First-principles data

Compound; Case; Theory; Remark; Result
[InF(H2O)5]²⁺ in aqueous solution; octahedral, singlet; B3LYP-D4/C-PCM with no outer waters; -; "bond distance between In and F 2.023 Å; r_min(In–O_water) 2.214 Å; maximum In–O(water) bond length 2.225 Å"
reaction Ru(EtCp)(dmpd)(g) + 28 N2O(g) → Ru(s) + 14 CO2(g) + 10 H2(g) + 28 N2(g); dmpd: 2,4-dimethylpentadienyl; optB88-vdW//rev-vdW-DF2; this method missed its lab check, putting depositions too far uphill; "ZPE-uncorrected reaction energy (electronic energies only) -64.81 eV; Δ_rG at 200 °C, p_i = 1 bar for every gas -83.15 eV; Δ_rG at 300 °C, p_i = 1 bar for every gas -86.34 eV; Δ_rG at 400 °C, p_i = 1 bar for every gas -89.60 eV"
HfF4(100); ligand transfer F* + SOCl2 → Cl* + SOFCl, which hands Cl to a top Hf atom (originally bonded to 6 F), 1.52 nm² cell; HSE06-D3(BJ)//r2SCAN+rVV10; not checked against measurements; "adsorption energy of the reactant in the initial state, negative when bound -1.13 eV; reaction energy ΔE = E(separated products) − E(separated reactants) 0.13 eV; ΔE_rxn (separated reactants → adsorbed products, before desorption) -0.19 eV; energy change on desorption of the gaseous product 0.31 eV"
3-monolayer-thick InSe film stacked AbbA/BccB/CaaC from bottom to top; sites lettered from the bottom, anions in capitals, doped by two symmetric gates, carriers at 300 K, atoms held fixed; rev-vdW-DF2 with spin-orbit coupling; not checked against measurements; "fraction of carriers in layer 1 from the bottom at a hole density of 3×10¹³ cm⁻² 0.29; fraction of carriers in layer 2 from the bottom at a hole density of 3×10¹³ cm⁻² 0.42; fraction of carriers in layer 3 from the bottom at a hole density of 3×10¹³ cm⁻² 0.29; fraction of carriers in layer 1 from the bottom at a hole density of 1×10¹³ cm⁻² 0.27; fraction of carriers in layer 2 from the bottom at a hole density of 1×10¹³ cm⁻² 0.45; fraction of carriers in layer 3 from the bottom at a hole density of 1×10¹³ cm⁻² 0.27"